Calculated properties

## Ti$_6$ZrSb$_6$ (P6/mmm, #191), (10-11) surface plane, thickness t = 12.9 Å
DFT (r2SCAN) results
surface energy: 1.1 J/m2

## Co$_{10}$HfLa (Pmmm, #47), neutral Co vacancy (site 3 of 5), 24-atom host supercell, chemical potentials taken from the elemental phases
DFT (r2SCAN) results
defect formation energy: 1.4 eV

## CuScMg$_2$ (P4mm, #99), Zn incorporated on the Mg sublattice (4-fold site), doped with 5% zinc
DFT (PBEsol) results
density of states within about 0.4 eV of the Fermi level: 0.654 states/eV per atom

## In$_3$MgSr$_8$Ba$_4$ (I4mm, #107)
DFT (r2SCAN) results
energy of formation: -0.2 eV/atom

## PtSrGe (P2$_1$3, #198), (0 0 1) surface plane, thickness t = 13.2 Å
HISS results
work function: 3.3 eV

## Ga$_8$Te$_3$Se$_5$ (Pm, #6)
TM results
computed widest gap near the Fermi level: 0.827 eV
computed gap between filled and empty levels: 0.827 eV

## MoHf$_4$C$_5$ (R-3m, #166), Zr incorporated on the Hf sublattice (site 1 of 2), substituted fraction x = 1/16
DFT (PBEsol) results
remark: doubtful: the cells may differ in a second way, such as a distortion that only some of them made, so their differences needn't come from the stated change
density of states within about 0.4 eV of the Fermi level: 0.235 states/eV per atom

## W$_3$TaS$_4$Se$_4$ (Cm, #8), Sb incorporated on the Se sublattice (site 4 of 4), substituted fraction x = 1/8
r²SCAN+D3(BJ)-ATM+SOC results
remark: doubtful: it includes the strain energy of another functional's geometry
substitution energy: 2.2 eV